With PBEsol, we obtain for ordered Sn0.75Si0.25O2 (space group R-3, No. 148) (+0.8% biaxial strain parallel to (0001)) a wavenumber of the lowest-lying optical phonon at the Brillouin zone centre (negative if imaginary) of 92.27 cm⁻¹.
With mBJ, we obtain for CdSnSiGeO7 (space group P1, No. 1) a theoretical E_g^dir of 4.497 eV.
Calculations on KBiTe2 (space group R-3m, No. 166) (+0.8% biaxial strain parallel to (0001)) with HSE06@PBE yield a theoretical E_g^dir of 1.736 eV.
With PBE, we obtain for Fe3RuPtNi (space group P3m1, No. 156) (remark: not the ground state) a mean density of states in a window of roughly ±0.2 eV centred on E_F of 1.155 states/eV per atom, a spin polarisation of the electronic states near the Fermi level of 28.76 % and a maximum site-projected spin moment of 2.520 μB.
Calculations on YPdScO4 (space group I4mm) with RPBE (remark: doubtful: it includes the strain energy of another functional's geometry) yield a formation energy from the elements of -2.4 eV/atom.
Calculations on RhPt2 (space group P-3m1, No. 164) (+2.25% biaxial strain parallel to (0001)) with CHGNet 0.3.0 (machine-learned potential) yield a wavenumber of the lowest-lying optical phonon at the Brillouin zone centre (negative if imaginary) of 46.16 cm⁻¹.
With PBE+D3, we obtain for ordered InSb0.2As0.8 (space group Cm, No. 8) a theoretical band gap of 0.0 eV.
Calculations on aluminum orthotantalate (space group C2/m, No. 12) (-3% biaxial strain parallel to (001)) with SevenNet-0 (machine-learned potential) yield an elastic strain energy of 25.66 meV atom⁻¹ and a mean in-plane stress σ_∥ (positive = tensile) of -11.78 GPa.
With PET-OMat-S (machine-learned potential), we obtain for AuPtAl4 (space group Cccm, No. 66) (remark: without LO-TO splitting) a top zone-centre optical mode of 342 cm⁻¹.
Calculations on W2NCl8 (space group P-1) (-1% biaxial strain in the (001) plane) with PBE (remark: doubtful) yield a mean density of states in a window of roughly ±0.4 eV centred on E_F of 0.410 states/eV per atom.
Calculations on GaAl2P3 (space group Cm, No. 8) with PET-OMat-S+D3(BJ) (machine-learned potential) yield a ΔE vs. Imm2 order of -0.294 meV atom⁻¹.
With WC, we obtain for rammelsbergite (NiAs2) (space group Pnnm) (-1.6% biaxial strain in the (001) plane) a theoretical band gap of 0.0 eV. Experimentally, unstrained NiAs2 (β, rammelsbergite, marcasite type, Pnnm) has a band gap of 0.05 eV (ceramic, approximate thermal gap from 400-500 K data, sintered sample, resistivity versus temperature).
Calculations on VSnS4 (space group Cmmm) (at 0.5 GPa) with PBEsol yield a volume of 20 Å^3/atom.
Calculations on Tl3AsS3 (space group R3m, No. 160) with PBE yield a CBM effective mass of 0.33 m₀.
Calculations on KNaNiF4 (space group I4mm, No. 107) (+2% uniaxial deformation along [110]) with PBEsol yield a volume of 14 Å^3/atom.
Calculations on MgScGaO4 (space group R3m, No. 160) (+3% uniaxial deformation along [0001]) with LDA yield an elastic strain energy of 5.627 meV atom⁻¹ and a uniaxial stress (tension positive) of 5.534 GPa.